Th$_2$N$_2$BrCl (P2$_1$/m), +3% biaxial strain in the (001) plane, other dimensions held by PBEsol → calculated E$_g$ 2.58 eV
Ge$_2$BiTaO$_6$ (Amm2) by HSE06@PBE → calculated E$_g$ (direct) 3.908 eV
Al$_2$AsSb (P$\bar{4}$m2) by PBEsol (remark: doubtful) → direction-averaged optical dielectric constant 11.50, direction-averaged n(0) 3.391
Ta$_6$SnGe (Pm$\bar{3}$), +1% biaxial strain in the (001) plane by PET-OMat-S (machine-learned potential) → strain-induced change in total energy 2.472 meV atom⁻¹, mean biaxial stress (tension positive) 2.197 GPa
GaAlAs$_2$ (Cm), -0.8% biaxial strain in the (100) plane by HSE06@PBE → calculated E$_g$ (direct) 1.718 eV
In3P2As (Imm2) by r²SCAN (remark: without LO-TO splitting) → highest optical phonon frequency at Γ 326 cm⁻¹
Co$_4$GeSi$_3$ (R3), at 1.5 GPa by AM05 → volume per atom 10.7 Å^3/atom
B1 NaI, +0.5% biaxial strain in the (111) plane by PBE → hole conductivity effective mass (directional harmonic mean) 0.846 m₀, strain-induced change in total energy 0.147 meV atom⁻¹, mean biaxial stress (tension positive) 0.132 GPa
FeCo$_2$Si$_6$ (P$\bar{3}$m1), -1% uniaxial strain along [0001] by PBEsol → density of electronic states g(E) within roughly 0.2 eV on either side of the Fermi level 0.516 states/eV per atom, strain-induced change in total energy 0.835 meV atom⁻¹, uniaxial tensile stress (negative in compression) -1.943 GPa
rocksalt ZnO, -1% biaxial strain in the (111) plane by LDA → strain-induced change in total energy 2.108 meV atom⁻¹, mean biaxial stress (tension positive) -3.447 GPa
Ge$_2$BiGaTe$_5$ (P3m1) by revPBE (remark: doubtful: it includes the strain energy of another functional's geometry) → formation enthalpy -0.12 eV per atom
Cs4Au6S5 (P31m) by r²SCAN → calculated E$_g$ 2.56 eV